Computed values

Formula  Space group  Case  Theory  Remark  Result
Nb2Co3  I4/mmm, No. 139  -  GGA-PBEsol  -  electronic density of states near the Fermi level (within about 0.2 eV) 0.891 states/eV per atom
Ta3CaN  Cmcm, No. 63  -  r²SCAN+SOC  -  electronic density of states near the Fermi level (within about 0.2 eV) 0.523 states/eV per atom
UIr2Ge2  I4/mmm, No. 139  +1% (001) biaxial strain  HSEsol  not the ground state  electronic density of states near the Fermi level (within about 0.2 eV) 0.294 states/eV per atom; spin polarization near the Fermi level -2.15 %; maximum atom-resolved spin moment 2.093 μB
Ti2NbRu3  Amm2, No. 38  in the Ti2NbCo3 lattice  GGA-PBEsol  -  electronic density of states near the Fermi level (within about 0.2 eV) 1.143 states/eV per atom
FeAlPb  I4mm, No. 107  -  WC  -  electronic density of states near the Fermi level (within about 0.2 eV) 1.037 states/eV per atom; mean carrier speed at the Fermi energy 2.582 10⁵ m/s; spin polarization near the Fermi level -45.28 %; maximum atom-resolved spin moment 1.652 μB
YbNi2As2  I4/mmm  +2% biaxial strain in the (100) plane  HSE06  -  electronic density of states near the Fermi level (within about 0.2 eV) 0.360 states/eV per atom; elastic strain energy 8.911 meV per atom; mean in-plane stress σ_∥ (positive = tensile) 4.102 GPa
MoPt2-type VNi2  -  +1.2% (001) biaxial strain  optB86b-vdW  -  electronic density of states near the Fermi level (within about 0.2 eV) 0.901 states/eV per atom; mean carrier speed at the Fermi energy 3.397 10⁵ m/s
Hf2Co6C  Fm-3m, No. 225  spin polarization neglected  GGA-PBEsol  -  electronic density of states near the Fermi level (within about 0.2 eV) 0.972 states/eV per atom; ΔE vs. the FM-initialized calculation 10.19 meV per Co atom
Hf3AuN  Pm-3m, No. 221  +2% biaxial strain in (110), no Poisson relaxation  HSE06  -  electronic density of states near the Fermi level (within about 0.2 eV) 0.365 states/eV per atom
ScMg5  Cm, No. 8  external pressure of 1 GPa  HSE06  -  electronic density of states near the Fermi level (within about 0.2 eV) 0.499 states/eV per atom
Y2RuZnC  P4/mmm, No. 123  -  r²SCAN+rVV10+SOC  -  electronic density of states near the Fermi level (within about 0.2 eV) 0.268 states/eV per atom
Ti3S4SeTe  P3m1, No. 156  external pressure of 4 GPa  r²SCAN+D3(BJ)  -  electronic density of states near the Fermi level (within about 0.2 eV) 0.300 states/eV per atom
Sr2FeTaO6  P4/mmm, No. 123  +1% (001) biaxial strain  v2-sregTM  -  electronic density of states near the Fermi level (within about 0.2 eV) 0.231 states/eV per atom; spin polarization near the Fermi level -49.94 %; maximum atom-resolved spin moment 3.681 μB
CoPdHf3Si4  Cm, No. 8  -  r²SCAN  -  electronic density of states near the Fermi level (within about 0.2 eV) 0.458 states/eV per atom
Mo3Al3Co2  Pmm2, No. 25  -  GGA-PBEsol  -  electronic density of states near the Fermi level (within about 0.2 eV) 0.892 states/eV per atom; spin polarization near the Fermi level -7.54 %; maximum atom-resolved spin moment 0.248 μB
B20 CrSi  -  +3% biaxial strain in (110), no Poisson relaxation  TPSS  doubtful: the average over energy may be far from the value at the Fermi level itself, and can even change the other way  electronic density of states near the Fermi level (within about 0.2 eV) 1.127 states/eV per atom
BaSrRhGe  R3m, No. 160  -1% (0001) biaxial strain  GGA-PBEsol  -  electronic density of states near the Fermi level (within about 0.2 eV) 1.087 states/eV per atom; elastic strain energy 2.075 meV per atom; mean in-plane stress σ_∥ (positive = tensile) -0.893 GPa
Hf3Ta2Co2  C2/m, No. 12  -  SOGGA11  -  electronic density of states near the Fermi level (within about 0.2 eV) 0.811 states/eV per atom
Pt3AgGa2  P4/mmm, No. 123  -  optB88-vdW  -  electronic density of states near the Fermi level (within about 0.2 eV) 0.334 states/eV per atom
Ag5Li3  P4/mmm, No. 123  -0.5% (110) biaxial strain  optB88-vdW  -  electronic density of states near the Fermi level (within about 0.2 eV) 0.352 states/eV per atom
Mn2SbBi  R-3m, No. 166  in the Sc2SbBi lattice  LDA  -  electronic density of states near the Fermi level (within about 0.2 eV) 0.489 states/eV per atom; mean carrier speed at the Fermi energy 6.040 10⁵ m/s; spin polarization near the Fermi level 19.74 %; maximum atom-resolved spin moment 3.975 μB
SrHfSb2  R-3m, No. 166  -  r²SCAN  -  electronic density of states near the Fermi level (within about 0.2 eV) 0.171 states/eV per atom; mean carrier speed at the Fermi energy 5.713 10⁵ m/s
Pb2SiGe2  Cm, No. 8  -  mBEEF  -  electronic density of states near the Fermi level (within about 0.2 eV) 0.126 states/eV per atom
CdSc2Zr  P4/mmm  -  N12  -  electronic density of states near the Fermi level (within about 0.2 eV) 1.116 states/eV per atom
LaAgC  P4/nmm, No. 129  -  GGA-PBEsol  -  electronic density of states near the Fermi level (within about 0.2 eV) 0.462 states/eV per atom
MgSc4Al5  P4/mmm  +1.5% biaxial strain in the (001) plane  mBEEF  -  electronic density of states near the Fermi level (within about 0.2 eV) 0.482 states/eV per atom
B20 PtAl  P213  -0.8% uniaxial strain along [001]  GGA-PBEsol  -  electronic density of states near the Fermi level (within about 0.2 eV) 0.204 states/eV per atom; elastic strain energy 0.698 meV per atom; uniaxial stress (tension positive) -1.850 GPa
Cd3In2Al  Cmmm, No. 65  -  BEEF-vdW  -  electronic density of states near the Fermi level (within about 0.2 eV) 0.408 states/eV per atom
Sc4AsSb2Bi  P2/m, No. 10  -  GGA-PBEsol  -  electronic density of states near the Fermi level (within about 0.2 eV) 0.192 states/eV per atom
ZrW2AlC4  C2/m, No. 12  -  r²SCAN  -  electronic density of states near the Fermi level (within about 0.2 eV) 0.287 states/eV per atom
AuInSb  I4mm, No. 107  -  LDA  -  electronic density of states near the Fermi level (within about 0.2 eV) 0.465 states/eV per atom; mean carrier speed at the Fermi energy 8.020 10⁵ m/s
Sn5C2Ge3  R3m, No. 160  -  GGA-PBEsol  -  electronic density of states near the Fermi level (within about 0.2 eV) 0.194 states/eV per atom